Compound	Space group	Method	Result
Ca3Ce2N6Pu	C2/m, #12	r2SCAN	size of the spin moment per plutonium atom with spin-orbit interaction included 3.39 μ_B; net spin moment with SOC 3.82 μB per formula unit
Ge2IrRhSr	P4/nmm, #129	r2SCAN	calculated E_gap 0.00 eV
SrMg6Sn6	Immm	r2SCAN	maximum ρλ over the transport axes 29.1 ×10⁻¹⁶ Ω m²
InMg5Pt	P4/mmm, #123	r2SCAN	average volume of magnesium atoms by Bader partitioning 7.8 Å3; average volume of platinum atoms by Bader partitioning 54.6 Å3; average volume of indium atoms by Bader partitioning 53.1 Å3
Zr3Ir2PtZn3	P-62m	r2SCAN	Vzz(Zr) 4.45 ×10²¹ V/m²; quadrupole asymmetry parameter for zirconium 0.45; modulus of the zirconium nuclear quadrupole coupling e²Qq/h 18.9 MHz; highest Zr NQR frequency 5.47 MHz; Vzz(Zn) 1.67 ×10²¹ V/m²; quadrupole asymmetry parameter for zinc 0.16
Cu2PS3	Imm2	r2SCAN	shear modulus μ 35.5 GPa; elastic modulus (E) 92.6 GPa; negative ratio of transverse to axial strain 0.30; ρ_calc 4.06 g cm⁻³; K 77.8 GPa; universal anisotropy index A^U 1.1
Mo2Se6W	P3m1, #156	r2SCAN+rVV10	mh* (ab plane) 0.93 m0; hole effective mass along c 2.3 m0
TTB-type CeK2Nb5O15	-	r2SCAN+U	effective mass of conduction electrons within the a–b plane 2.9 m0; electron effective mass along c 0.48 m0
Fe3PtRh2	P4/mmm, #123	r2SCAN with spin–orbit coupling	magnetic anisotropy constant K -5.35 MJ/m³; magnetocrystalline anisotropy energy -0.90 meV per magnetic atom
Mg5Sb4Sr	P-3m1, #164	r2SCAN+rVV10	average Bader charge of Sr 1.43 e; average Bader charge of Mg 1.57 e; average Bader charge of Sb -2.32 e
NbRuPtCu	Pmmm	r2SCAN	unscreened plasma energy of the conduction electrons 3.74 eV; minimum Drude plasma frequency over polarization directions 3.44 eV; energy of the lowest plasmon mode 13.78 eV; αs (opaque sample) 37 %; fraction of daylight transmitted by a 10-nm-thick film 9 %; hyperbolic window width 0.00 eV
Ni4ScSn	F-43m, #216	r2SCAN	bulk modulus 167 GPa